Calculated properties

α-cristobalite SiO2(101) slab bearing 4.9 single silanols (≡Si-OH) per square nanometer of surface, band of the O-H stretch of OH bonded to Hf (the 3rd highest in wavenumber of 3 such; one mode per cell) at the reacting site before the step Hf-O-H* + TiCl4 → Hf-O-TiCl3* + HCl (earlier: HfCl4 binds at O-H and loses Cl as HCl, then H2O replaces the grafted group's Cl with OH, releasing HCl (three times)), 1.6 nm² surface cell
functional: PBEsol
remark: not checked against measurements
I_IR per cell (E ⊥ surface): 23 km/mol